[r2SCAN+U+rVV10] PdNb2O6 (C2/c): atomic volume = 14.6 Å³/atom
[r2SCAN+U+rVV10] Ca2MnF6 (I4/mmm): atomic volume = 12.6 Å³/atom
[r2SCAN+rVV10] CuHg2AlSe4 (I-4): atomic volume = 24.8 Å³/atom
[DFT-r2SCAN] CuIn3Se5 (Fdd2): atomic volume = 27.3 Å³/atom
[DFT-r2SCAN] Y4C7 (P21/c): atomic volume = 14.5 Å³/atom
[DFT-r2SCAN] La2NiRh2 (Cmce): atomic volume = 20.6 Å³/atom
[r2SCAN+rVV10] Sm3Au3Sb4 (I-43d): atomic volume = 24.7 Å³/atom
[DFT-r2SCAN] CuCd2GaTe4 (I-42m): atomic volume = 31.1 Å³/atom
[r2SCAN+rVV10] VAsO4 (Pbcn): atomic volume = 12.4 Å³/atom
[DFT-r2SCAN] Ca16Al24Cr3TaO64 (I-4): atomic volume = 14.9 Å³/atom
[r2SCAN+rVV10] Ca3SnTe4 (Cmmm): atomic volume = 32.3 Å³/atom
[r2SCAN+rVV10] MgInAlTe4 (I-4): atomic volume = 33.5 Å³/atom